{"compound": "In2Al2NAs3", "space_group": "Amm2, No. 38", "system": "shear strain of +4.5% between the [100] and [001] directions", "method": "r²SCAN-L", "energy relative to the unstrained cell [meV/atom]": 5.316, "shear stress [GPa]": 1.728}
{"compound": "mixed-valence perovskite CsAuBr3", "system": "under biaxial strain of -0.8% in the (001) plane", "method": "MACE-MPA-0+D3(BJ) (machine-learned potential)", "energy relative to the unstrained cell [meV/atom]": 0.537, "mean in-plane stress, positive in tension [GPa]": -0.328}
{"compound": "Fe2Mn3Pt", "space_group": "P-3m1, No. 164", "system": "under biaxial strain of -2.4% in the (0001) plane", "method": "PET-OMat-S (machine-learned potential)", "energy relative to the unstrained cell [meV/atom]": 18.69, "mean in-plane stress, positive in tension [GPa]": -10.56}
{"compound": "SiSe2", "space_group": "P2_1/c, No. 14", "system": "uniaxial strain ∥ [010]: -3%", "method": "r²SCAN", "energy relative to the unstrained cell [meV/atom]": 1.628, "uniaxial stress, positive in tension [GPa]": -0.655}